r2SCAN+rVV10 gives the hexagonal Co (0001)/antifluorite Li₂O (111) interface (remark: this method failed a lab check: work of separation) a work of separation of 0.631 J/m². r2SCAN+rVV10 gives I4/mmm Ba2ZrS4(110) on I4/mmm Bi2O2Se(112) a work of separation of 0.548 J/m², a shortest distance across of 2.63 Å and an interface dipole of 0.935 eV.